[evGW0@PBEsol] cubic Rb3SbSe4 (I-43m): calculated band gap E_g = 3.41 eV
[r²SCAN] TaW2MoN4 (Pmm2): calculated band gap E_g = 0.00 eV
[HSE06] Be2Zn4Se2Te3S (Cm): calculated band gap E_g = 2.13 eV
[HSE06] monoclinic Sr2MgAl3 (Cm): calculated band gap E_g = 0.00 eV
[PBEsol] orthorhombic GaAlPSb (Pmm2): calculated band gap E_g = 0.22 eV
[SOGGA11-X] orthorhombic K2TaNbO6 (Imm2): calculated band gap E_g = 5.52 eV [measured: KTa0.5Nb0.5O3 (alloy): band gap = 3.6 eV]
[r²SCAN] YScAg4 (C2/m): calculated band gap E_g = 0.00 eV
[DD-r2SCANH] orthorhombic NaLiClBr (Pmm2): calculated band gap E_g = 7.74 eV
[HSE12s] trigonal Mg2ZnAs2 (P3m1), ε_biax = -2.25% in the (0001) plane: calculated band gap E_g = 1.18 eV
[HSEsol] trigonal Ru2Si3 (P-3m1): calculated band gap E_g = 0.00 eV [measured: Ru2Si3 (low-temperature, Pbcn): band gap = 0.7 eV (thermal gap, approximate)]
[HSE06+D3] triclinic NbS2IBr (P-1): calculated band gap E_g = 2.36 eV
[PBEsol] Sc2GaAlN4 (P4/mmm), at 3 GPa: calculated band gap E_g = 0.40 eV
[revM06] orthorhombic Ga3AlPAs3 (Pmm2), +1.5% biaxial strain parallel to (001), zero out-of-plane strain: calculated band gap E_g = 3.08 eV
[PBEsol+SOC] triclinic AuO2F6 (P-1), at p = 1 GPa: calculated band gap E_g = 0.36 eV
[HSE06] MgMoN2 (P63/mmc), +1.6% uniaxial strain along [11-20]: calculated band gap E_g = 1.16 eV
[HSE06+D3] orthorhombic CuC2N3 (Cmcm), ε_biax = -2% in the (001) plane: calculated band gap E_g = 3.76 eV
[GW (G0W0 from r2SCAN)] tetragonal Pb3SSe2 (I4/mmm): calculated band gap E_g = 0.75 eV
[HSE06] monoclinic TiHf2NbC2 (Pm): calculated band gap E_g = 0.00 eV
[r2SCAN+D4] Rb5H4Cl (Immm): calculated band gap E_g = 3.60 eV
[HISS+SOC] C15 NbCr2 (Fd-3m), uniaxial strain ε = +1.6% along [001]: calculated band gap E_g = 0.00 eV
[PBEsol] rhombohedral CrMo3Ru2 (R-3m): calculated band gap E_g = 0.00 eV
[LDA] monoclinic ordered ZnS0.25Se0.75 (Cm), -1.5% biaxial strain parallel to (001), zero out-of-plane strain: calculated band gap E_g = 1.27 eV
[HSE06] tetragonal CaMgGa3 (I-4m2): calculated band gap E_g = 0.00 eV
[HSE03] monoclinic ordered W0.25Mo0.75 (C2/m): calculated band gap E_g = 0.00 eV